DFT results

Calculations on the reaction O-H* + MoF6 → O-MoF5* + HF at a full inhibitor layer of bis(dimethylamino)dimethylsilane (bound by SiMe2(NMe2)2 + H* → SiC4H12N* + C2H7N; 2.1 per nm²), less one molecule per cell, on a-SiO2 with an OH site density of 4.1 sites/nm² (1.45 nm² supercell, gas pressure 10 Pa) with transition-state theory on rev-vdW-DF2//r2SCAN+rVV10 (remark: not checked against measurements; its electronic state is in doubt; one patch of a glass that a learned potential made; the reference layer relaxed to a lower form; the slab has a lower form; with estimated vibrations) yield a log10 of the net rate per site in s⁻¹, ignoring competing reactions (250 °C) of -6.4, a log10 of the net rate per site in s⁻¹, ignoring competing reactions (400 °C) of -4.9 and a log10 of the net rate per site in s⁻¹, ignoring competing reactions (550 °C) of -3.9. Calculations on the reaction Hf(NMe2)4 → Hf(NMe2)3* + NMe2* (Hf(NMe2)4 = tetrakis(dimethylamido)hafnium) at a full inhibitor layer of benzaldehyde (bound by benzaldehyde → C7H5O* + ½ H2; 2.5 per nm²), less one molecule per cell, on bare Ru(0001) (1.57 nm² cell, gas at 10 Pa) with transition-state theory on rev-vdW-DF2//r2SCAN+rVV10 (remark: not checked against measurements; the inhibitors move aside, over an unknown barrier; with estimated vibrations) yield a log10 of the net rate per site in s⁻¹, ignoring competing reactions (150 °C) of -14.7, a log10 of the net rate per site in s⁻¹, ignoring competing reactions (250 °C) of -13.2 and a log10 of the net rate per site in s⁻¹, ignoring competing reactions (350 °C) of -12.1. Calculations on the reaction Mo(CO)6 → Mo(CO)5* + CO on β-phase Si3N4 (0001) facet with areal densities [Cl] = 6.0 nm⁻² and [NH] = 6.0 nm⁻² (1.50 nm² supercell, gas pressure 10 Pa) with transition-state theory on rev-vdW-DF2//r2SCAN+rVV10 (remark: this method missed its lab check on sticking probabilities) yield a log10 of the net rate per site in s⁻¹, ignoring competing reactions (150 °C) of -15.0, a log10 of the net rate per site in s⁻¹, ignoring competing reactions (250 °C) of -12.0, a log10 of the net rate per site in s⁻¹, ignoring competing reactions (350 °C) of -9.9 and a log10 of the net rate per site in s⁻¹, ignoring competing reactions (450 °C) of -8.4. With transition-state theory on optB88-vdW//r2SCAN+rVV10, we obtain for the reaction HfCp2Cl2 → HfC10H8Cl* + H* + H* + Cl* (in which further bonds part too; HfCp2Cl2 = dichlorobis(cyclopentadienyl)hafnium) on clean tungsten (110) surface (1.13 nm² supercell, gas pressure 10 Pa) (remark: r2SCAN+rVV10 missed its lab check on sticking probabilities; other bonds change too; the adsorbed molecule has a nearly broken bond; the saddle covers only part of the step; the saddle may be that of another motion; with estimated vibrations) a log10 of the net rate per site in s⁻¹, ignoring competing reactions (150 °C) of 4.1, a log10 of the net rate per site in s⁻¹, ignoring competing reactions (250 °C) of 4.1, a log10 of the net rate per site in s⁻¹, ignoring competing reactions (350 °C) of 4.0 and a log10 of the net rate per site in s⁻¹, ignoring competing reactions (450 °C) of 4.0.